Simulation summary

| compound | system | functional | remark | result |
|---|---|---|---|---|
| Si2 adsorbed on Si-terminated TaSi2(10-12) | - | RPBE//rev-vdW-DF2 | the same calculation in rev-vdW-DF2 missed its lab check; the surface itself rearranges | formation energy (against SiH4(g) and H2(g)) -0.45 eV |
| CHCC–ScSi(010) adsorption system (scandium/silicon surface termination, Miller indices in the c < a < b setting) | - | rev-vdW-DF2 | this method missed its lab check; the program warned about an electronic state | formation energy (against CH4(g) and H2(g)) 4.24 eV |
| Mo(321) with adsorbed SiH2F | - | rev-vdW-DF2 | this method missed its lab check | formation energy (against HF(g), SiH4(g) and H2(g)) -3.70 eV |
| Al(iPr-amd)I adsorbed on Al/Co-terminated CoAl(110) | iPr-amd: N,N'-diisopropylacetamidinate | RPBE//rev-vdW-DF2 | the same calculation in rev-vdW-DF2 missed its lab check; a bond is so stretched that an adsorbate may be little more than its pieces; some starts fell apart, so it may be short-lived | formation energy (against Al(s), CH4(g), NH3(g), HI(g) and H2(g)) 4.87 eV |